Calculations on AlIrOsTi (F-43m) with PBEsol yield a frequency of the lowest Γ-point optical mode (negative values denote imaginary frequencies) of 190.8 1/cm.
Calculations on GaAgGeS4 (I-4) with r2SCAN yield a frequency of the lowest Γ-point optical mode (negative values denote imaginary frequencies) of 59.02 1/cm.
With r2SCAN, we obtain for AgBSe2 (Cc) (at 4 GPa) (remark: doubtful: this method may have relaxed the cell to another structure than the given one) a frequency of the lowest Γ-point optical mode (negative values denote imaginary frequencies) of 32.88 1/cm and a relative permittivity ε_r (electronic contribution, averaged over directions) of 7.942.
With optB88-vdW, we obtain for Cd3Au2 (P-3m1) a frequency of the lowest Γ-point optical mode (negative values denote imaginary frequencies) of 62.23 1/cm.
With HISS, we obtain for kotulskite (PdTe) (ε = -2.25% along [0001], all other strain components zero) a frequency of the lowest Γ-point optical mode (negative values denote imaginary frequencies) of 78.45 1/cm.
Calculations on Rb3KI8 (Cm) with PBEsol yield a frequency of the lowest Γ-point optical mode (negative values denote imaginary frequencies) of 15.48 1/cm.
Calculations on AgCu5Si (P4/mmm) with HSE06 yield a frequency of the lowest Γ-point optical mode (negative values denote imaginary frequencies) of 57.86 1/cm.
Calculations on GeSiC (P3m1) with r2SCAN yield a frequency of the lowest Γ-point optical mode (negative values denote imaginary frequencies) of 93.91 1/cm.
Calculations on Ga4BP4Sb (R3m) (under 12 GPa) with PET-OMAD-S (machine-learned potential) yield a frequency of the lowest Γ-point optical mode (negative values denote imaginary frequencies) of 20.51 1/cm.
With PBEsol, we obtain for HfCs2Br5I (I4mm) (under uniaxial strain of +1% in the [110] direction) a frequency of the lowest Γ-point optical mode (negative values denote imaginary frequencies) of 20.07 1/cm, a relative permittivity ε_r (electronic contribution, averaged over directions) of 3.642 and an orientationally averaged refractive index in the long-wavelength limit of 1.908.
Calculations on NbNi2Cu (P4/mmm) (on the lattice of NbIr2Cu) with HSE06 yield a frequency of the lowest Γ-point optical mode (negative values denote imaginary frequencies) of 85.10 1/cm.
Calculations on CaPdF6 (Fm-3m) (+3% biaxial strain in the (111) plane) with r2SCAN yield a frequency of the lowest Γ-point optical mode (negative values denote imaginary frequencies) of -43.33 1/cm, a relative permittivity ε_r (electronic contribution, averaged over directions) of 2.246, an orientationally averaged refractive index in the long-wavelength limit of 1.498 and an extraordinary minus ordinary refractive index of -0.014.
Calculations on Sc2InAlN4 (R3m) with MACE-MPA-0 (machine-learned potential) yield a frequency of the lowest Γ-point optical mode (negative values denote imaginary frequencies) of 101.2 1/cm.
With PBEsol, we obtain for InY3N (Pm-3m) a frequency of the lowest Γ-point optical mode (negative values denote imaginary frequencies) of 114.0 1/cm, an electron-phonon interaction constant lambda of 0.197 and an electron mean free path λ (300 K) of 10.69 nm.
With r2SCAN, we obtain for SnTlAlHgBr4 (Cm) a frequency of the lowest Γ-point optical mode (negative values denote imaginary frequencies) of -30.06 1/cm.
With HSE06, we obtain for Zn3Hg2MgTe6 (P3m1) a frequency of the lowest Γ-point optical mode (negative values denote imaginary frequencies) of 18.11 1/cm.
With PBEsol, we obtain for TaS (I41md) a frequency of the lowest Γ-point optical mode (negative values denote imaginary frequencies) of 120.7 1/cm, a basal-plane ρ_e-ph at 300 K of 27.76 μΩ-cm, a c-axis electron-phonon resistivity at 300 K of 60.26 μΩ-cm, an electron-phonon interaction constant lambda of 0.845 and an electron mean free path λ (300 K) of 3.316 nm.
Calculations on Cu2BaAs2 (P4/mmm) with HSE06 yield a frequency of the lowest Γ-point optical mode (negative values denote imaginary frequencies) of 84.32 1/cm.
With AM05, we obtain for Ca2SF2 (P-3m1) a frequency of the lowest Γ-point optical mode (negative values denote imaginary frequencies) of 156.1 1/cm.
Calculations on SrCuYS3 (Cmcm) with PBEsol yield a frequency of the lowest Γ-point optical mode (negative values denote imaginary frequencies) of 59.74 1/cm, a relative permittivity ε_r (electronic contribution, averaged over directions) of 6.945 and an orientationally averaged refractive index in the long-wavelength limit of 2.635.
With SevenNet-l3i5 (machine-learned potential), we obtain for MgZn2Sb2 (P-3m1) a frequency of the lowest Γ-point optical mode (negative values denote imaginary frequencies) of 38.08 1/cm.
Calculations on MgCN2 (Pnma) with PBEsol yield a frequency of the lowest Γ-point optical mode (negative values denote imaginary frequencies) of 108.1 1/cm, a κ_l,avg (300 K) of 12.80 W/(m·K) and a mean κ_lat of the monoisotopic crystal at T = 300 K of 13.14 W/(m·K).
Calculations on Ti4CN3 (Amm2) with SevenNet-l3i5 (machine-learned potential) yield a frequency of the lowest Γ-point optical mode (negative values denote imaginary frequencies) of 117.0 1/cm.
With HSEsol+SOC, we obtain for Ca3WO6 (P21/c) (+2.4% biaxial strain in the (100) plane) a frequency of the lowest Γ-point optical mode (negative values denote imaginary frequencies) of 74.48 1/cm.
With r2SCAN, we obtain for RuMo3 (Immm) a frequency of the lowest Γ-point optical mode (negative values denote imaginary frequencies) of 89.07 1/cm.
With HSE06, we obtain for CdS (R3m) (+1.5% isotropic strain within the (0001) plane) a frequency of the lowest Γ-point optical mode (negative values denote imaginary frequencies) of 32.26 1/cm.
Calculations on Ge6SSe3Te2 (Pmm2) with PBEsol yield a frequency of the lowest Γ-point optical mode (negative values denote imaginary frequencies) of -101.8 1/cm.
With PBEsol, we obtain for In2CuPd (P4/mmm) a frequency of the lowest Γ-point optical mode (negative values denote imaginary frequencies) of 93.82 1/cm.
With r2SCAN, we obtain for Hf6CNO (P312) (-1.5% uniaxial strain along [1-100]) a frequency of the lowest Γ-point optical mode (negative values denote imaginary frequencies) of 93.59 1/cm.
With r2SCAN, we obtain for ordered PbSnS0.5Se1.5 (Pmm2) a frequency of the lowest Γ-point optical mode (negative values denote imaginary frequencies) of -110.1 1/cm.
With r2SCAN, we obtain for Y2LaCs3S6 (Cm) (in the Cs3LaSc2S6 lattice) a frequency of the lowest Γ-point optical mode (negative values denote imaginary frequencies) of 63.89 1/cm, a relative permittivity ε_r (electronic contribution, averaged over directions) of 4.726 and an orientationally averaged refractive index in the long-wavelength limit of 2.174.
Calculations on LuNaPo2 (R-3m) (under uniaxial strain of +2.4% in the [11-20] direction) with PBEsol yield a frequency of the lowest Γ-point optical mode (negative values denote imaginary frequencies) of 68.17 1/cm.